DFT results

Q: What does CCSD(T)//ωB97X-D3(BJ) give for the EI fragmentation Fe(NO)2 + e⁻ → [NO]⁺ + Fe(NO) + 2e⁻ (gas phase) (remark: not checked against measurements; a ground state's spin is unsure)?
A: The thermodynamic threshold (T = 0 K) is 11.45 eV.

Q: What does transition-state theory on rev-vdW-DF2//r²SCAN+rVV10 give for the reaction Ru(EtCp)2 → Ru(EtCp)* + EtCp* (Ru(EtCp)2 = bis(ethylcyclopentadienyl)ruthenium) at a full inhibitor layer of butanethiol (bound by BuSH → C4H9S* + ½ H2; 5.9 per nm²) on bare Mo(110) (1.54 nm² cell, gas at 10 Pa) (remark: not checked against measurements; from a constrained structure, not a true saddle; the inhibitors move aside, over an unknown barrier; with estimated vibrations)?
A: The log10 of the first-order rate constant for reaction of the adsorbed species, in s⁻¹, at 250 °C is -65.7.